We ran DD-r2SCAN on Zn on In's site in bixbyite In2O3 (Ia-3) (in its lowest form at each charge) (remark: not checked against measurements) and found that its lowest eigenvalue of the elastic dipole tensor in charge state -1, with the Fermi level at the VBM (positive for lattice expansion) is -4.2 eV, its second-largest principal value of the elastic dipole tensor Pij at q = -1 with the Fermi level at the valence band edge (positive sign for expansion) is -4.2 eV and its maximum principal elastic dipole, charge -1, EF − E_VBM = 0 (positive for expansion) is -3.0 eV.
We ran DFT-r2SCAN on polar orthorhombic ZrO₂ (space group 29) with a cation-site Ge fraction of 6.25% ((111) layer under equibiaxial strain of -2%, one Zr₃₀Ge₂O₆₄ special quasi-random cell, domain-wall-free switching through Pbcm with oxygen displaced across the cation layers) (remark: the same calculation in r2SCAN+rVV10 missed its lab check; real films switch at far lower fields) and found that its intrinsic coercive field from the maximum slope of the switching path, forward is 16.6 MV/cm and its backward-switching intrinsic Ec, from the steepest gradient of the energy–polarization path is 17.6 MV/cm.
When gaseous COCl2 (name: carbonyl chloride) is calculated with binary-encounter-Bethe (BEB) theory on Hartree-Fock orbitals with an ωB97M-V threshold (remark: not checked against measurements), the Maxwellian EII rate coefficient at kT_e = 2 eV is 7.9e-17 m³/s, the Maxwellian EII rate coefficient at kT_e = 3 eV is 9.2e-16 m³/s, the Maxwellian EII rate coefficient at kT_e = 5 eV is 7.8e-15 m³/s and the Maxwellian EII rate coefficient at kT_e = 10 eV is 4.9e-14 m³/s.
We ran binary-encounter-Bethe (BEB) theory on Hartree-Fock orbitals with an ωB97M-V threshold on gaseous In(SH) (name: (sulfanyl)indium) (remark: not checked against measurements) and found that its Maxwellian EII rate coefficient at kT_e = 2 eV is 6.7e-16 m³/s, its Maxwellian EII rate coefficient at kT_e = 3 eV is 4.1e-15 m³/s, its Maxwellian EII rate coefficient at kT_e = 5 eV is 2e-14 m³/s and its Maxwellian EII rate coefficient at kT_e = 10 eV is 8e-14 m³/s.
When a single Pt-for-Si substitution in the terminating Si plane of IrSi(011) (lattice constants ordered b < a < c) is calculated with rev-vdW-DF2 (remark: this method missed its lab check on pure metals; reference state: a whole plane shifted sideways, so it may depend on the slab's size), the E_seg (vs. equivalent site 4.5 Å deep, negative when this site is preferred) is -0.91 eV.
When the reaction Zn(C2H5)2(g) → ZnC2H5* + C2H5* (dissociative adsorption) at the two atoms of one dimer (bare As and bare As) on GaAs (001) (clean, c(4x4) beta reconstruction) (middle dimer of the dimer group, 1.28 nm² slab cell) is calculated with r2SCAN+rVV10 (remark: this method missed its lab check on barriers; other bonds change too; the saddle covers only part of the step), the energy barrier measured from the adsorbed state is 1.36 eV and the ΔETS with reactants at infinite separation as reference is 0.74 eV.
When the gas-phase dissociative electron attachment e⁻ + HfO(OH) → HfO⁻ + OH is calculated with r2SCAN-D4//ωB97X-D3(BJ) (remark: not checked against measurements), the thermochemical reaction threshold ΔE(0 K) is 4.16 eV.
When the reaction OH(surface) + HCl(g) → Cl(surface) + H2O(g) on hydroxylated bixbyite Y2O3(111), with 3.1 bridging OH per nm², after replacing 3.1 OH per nm² by Cl (1.94 nm² cell) is calculated with HSE06//r2SCAN+rVV10 (remark: not checked against measurements), the avg. reaction energy, zero to current coverage is -0.73 eV and the mean differential reaction energy over the coverage step from 2.1 per nm² to this coverage is -0.33 eV.
We ran RPBE//rev-vdW-DF2 on MoO₂(CH₃)Cl(a) → MoO₂Cl(a) + CH₃(a) on the molybdenum (321) surface (remark: the barrier may be too low, as DFT didn't follow the whole path) and found that its activation energy from the adsorbed reactant is 0.26 eV.
When the reaction AsH3(g) + Cl* → AsH2* + HCl(g) (exchange with a surface group; the two bonds swap partners) at a surface Si atom on Cl-passivated Si(001)-2×1 (lateral cell size 2.36 nm²) is calculated with HSE06-D3(BJ)//r2SCAN+rVV10 (remark: its k-points omit Γ, so the gap may be too wide), the calculated energy gap of the unreacted thin slab including surface states is 2.29 eV, the top of the slab's occupied states referenced to vacuum before the step is -6.68 eV, the slab LUMO energy relative to vacuum before the reaction step is -4.40 eV, the calculated thin-slab Eg including surface states after reaction and desorption of any gaseous byproduct is 2.29 eV, the post-reaction HOMO level of the slab relative to E_vac (any gaseous by-product removed) is -6.59 eV and the E_LUMO of the reacted slab vs. vacuum (any gas-phase product removed) is -4.30 eV.
When one H2O molecule in amorphous Zr2Al2O7 (at one cell's lowest site, centred 2.08 Å from the nearest atom of the undisturbed glass, closest contact H to O 1.44 Å) is calculated with PBE0-D3(BJ) on r2SCAN+rVV10 geometries (remark: not checked against measurements; a learned potential made the glass; for the intact gas, which may also react with the glass), the incorporation energy E_inc (free-gas reference, negative means bound) is -0.88 eV.
When the gas-phase reaction MoCl5(OtBu) → MoCl5 + OtBu is calculated with a collision-limit estimate on ωB97M(2)//PBE0-D3(BJ) (remark: not checked against measurements), the upper limit of log10 k∞ (k∞ in s⁻¹) at 200 °C is -5.1, the upper limit of log10 k∞ (k∞ in s⁻¹) at 300 °C is -0.8 and the upper limit of log10 k∞ (k∞ in s⁻¹) at 400 °C is 2.3.
When surface-bound WBr₄ on silicon-terminated tetragonal WSi₂(112) is calculated with detailed balance with unit sticking on optB88-vdW//rev-vdW-DF2 (remark: the same calculation in rev-vdW-DF2 missed its lab check on binding energies; the surface itself rearranges), the log10(kd/s⁻¹) for desorption at 200 °C is -15.1, the log10(kd/s⁻¹) for desorption at 300 °C is -9.3 and the log10(kd/s⁻¹) for desorption at 400 °C is -5.3.
We ran a collision-limit estimate on CCSD(T)//PBE0-D3(BJ) on the gas-phase reaction ZnCl(OSiH3) → ZnCl + OSiH3 (remark: not checked against measurements) and found that its upper limit of log10 k∞ (k∞ in s⁻¹) at 200 °C is -31.6, its upper limit of log10 k∞ (k∞ in s⁻¹) at 300 °C is -22.9 and its upper limit of log10 k∞ (k∞ in s⁻¹) at 400 °C is -16.8.
When gaseous WCl3 (name: tungsten trichloride) is calculated with PBE0-D3(BJ)//ωB97X-D3(BJ) (remark: not checked against measurements), the VIE is 8.47 eV, the vertical electron affinity (VEA) is 1.34 eV, the AEA is 1.79 eV and the vertical detachment energy of the anion is 2.58 eV.
We ran r2SCAN-D4/SMD//B3LYP-D4 with no outer waters on the formation of [Ag(NH₂OH)₂(H₂O)]⁺ from [Ag(NH₂OH)(H₂O)₃]⁺ and NH₂OH in water with loss of 2 H₂O (ligand, in any protonation state: hydroxylamine) (remark: the same calculation in ωB97M-V/SMD missed its lab check; the method's mean absolute error on like measurements is 8.8 log units) and found that its log K for binding at 25 °C is 4.8.
When the gas-phase reaction Zn(EtCp)2 → Zn(EtCp) + EtCp is calculated with a collision-limit estimate on ωB97M(2)//PBE0-D3(BJ) (remark: not checked against measurements), the upper limit of log10 k∞ (k∞ in s⁻¹) at 200 °C is -7.3, the upper limit of log10 k∞ (k∞ in s⁻¹) at 300 °C is -2.4 and the upper limit of log10 k∞ (k∞ in s⁻¹) at 400 °C is 1.0.
When interstitial H in amorphous In-Ga-Zn oxide (In:Ga:Zn = 5:1:6) (charge -1, with H bonded to Zn at 1.75 Å, In at 1.77 Å, and 2.40 Å from the nearest O) is calculated with DFT-r2SCAN (remark: a learned potential made the glass; this method's wavenumbers just missed their lab check), the largest harmonic wavenumber of the hydrogen vibrations is 1697 cm^-1 and the net charge on H by Bader partitioning is -0.39 e.
We ran transition-state theory on rev-vdW-DF2//r2SCAN+rVV10 on the reaction MoCl5 → MoCl4* + Cl* at a full inhibitor layer of (dimethylamino)trimethylsilane (bound by SiMe3(NMe2) + H* → SiC3H9* + C2H7N; 2.7 per nm²) on W native oxide, modeled as a-WO₃ with 4.1 OH/nm² (at a gas pressure of 10 Pa, in a 1.46 nm² simulation cell) (remark: not checked against measurements; a higher saddle may lie on the way; an unconfirmed saddle; one patch of a glass that a learned potential made; with estimated vibrations) and found that its Arrhenius activation energy of the reaction from the adsorbed state at 400 °C is 1.18 eV, its log10 of the surface reaction rate constant relative to the adsorbed state, k in s⁻¹, T = 400 °C is 2.3 and its log₁₀ of the forward reaction rate per surface site (s⁻¹) at 400 °C, back reaction ignored is -8.0.
We ran DFT-r2SCAN on Al migration by the vacancy mechanism in MoP (P-6m2) (on P's site, paired with a vacancy of P) and found that its Bader charge of Al in the lowest-energy configuration is 1.58 e, its m_Al, lowest-energy state is 0.0 Bohr magnetons, its ground-state relaxation volume is -2.4 Å3, its d_min(Al-Mo) in the lowest-energy configuration is 2.54 angstrom and its d_min(Al-P) in the lowest-energy configuration is 3.13 angstrom.
We ran r2SCAN+rVV10//rev-vdW-DF2 on CH₃ on acac-precovered Rh(111) (1.9 acac/nm²) (1.57 nm² cell, acac: acetylacetonate) (remark: the same calculation in rev-vdW-DF2 missed its lab check on clean surfaces; the slab's lower magnetic state isn't used; the clean surface's cell may differ in width) and found that its adsorption energy difference from the bare surface (positive if weaker) is 0.09 eV.
We ran DFT-PBEsol on t-ZrO₂:Sc (P42/nmc) with 6.25% Sc on the cation sublattice and 1.56% charge-compensating V_O on the O sublattice (on a (001) polar-phase template at 0% epitaxial strain, in its own energetically favored orientation, one Zr₃₀Sc₂O₆₃ quasirandom configuration) (remark: the same calculation in r2SCAN+rVV10 missed its lab check) and found that its mean static k value at fixed strain is 54.8, its zero-frequency out-of-plane permittivity, strain-clamped, with in-plane fourfold axis is 70.8, its smallest principal static relative permittivity, strain-clamped is 20.3, its intermediate principal static dielectric constant at constant strain is 66.3 and its highest principal static k value at fixed strain is 78.0.
When the short-circuited W(110)/Pca2_1-Hf₀.₅Zr₀.₅O₂(001)/W(110) heterostructure (8 cation planes thick, ordered alloy, bcc W strained to fit the film, abrupt single-domain model, polarization counted from cubic fluorite, with W in place of all the outermost cations and 1 O added for each outermost cation at its top interface, polarized toward the top interface) is calculated with TASK on r2SCAN+rVV10 geometries (remark: not checked against measurements), the shift in the top-electrode electron injection barrier, referenced to the stoichiometric interface is -0.46 eV.
When solid Hf(C5Me5)(iPr-famd)Cl2 (molecular crystal, space group P212121, 4 formula units per primitive cell, hypothetical packing copied from the Zr analogue, an ordered model of a disordered crystal) is calculated with rev-vdW-DF2 (remark: this method missed its lab check on differences between like compounds; this functional's sublimation energies depend on the pseudopotentials), the energy of sublimation in the static-lattice approximation is 132.8 kJ/mol, the enthalpy of sublimation at 298 K, estimated as the static sublimation energy minus 2RT is 127.9 kJ/mol, the rigid-molecule static sublimation energy (in-crystal molecular geometry) is 138.1 kJ/mol and the negative of the intramolecular strain energy in the crystal is -5.3 kJ/mol.